Calculated properties

Zr4Ni7Ge6 [Im-3m] by PBEsol → mean density of states in a window of roughly ±0.4 eV centred on EF 0.769 states/eV per atom
InAgSe2 [R-3m, no. 166] by r2SCAN (remark: doubtful: the average over energy may be far from the value at the Fermi level itself, and can even change the other way) → mean density of states in a window of roughly ±0.4 eV centred on EF 0.268 states/eV per atom